DFT results

compound  case  functional  harmonic frequency [cm^-1]  ω_harm (64-site cell, 1 k-point) [cm^-1]  harmonic LVM frequency (defect carbon as ¹³C instead of ¹²C) [cm^-1]
silicon-I  C in an interstitial position adjacent to substitutional Al (C_{i}–Al_{Si}), charge 0, C2v symmetry, local vibrational mode: the 2nd highest of 3, shared by the defect's C and Al  DFT-r2SCAN  766  758  745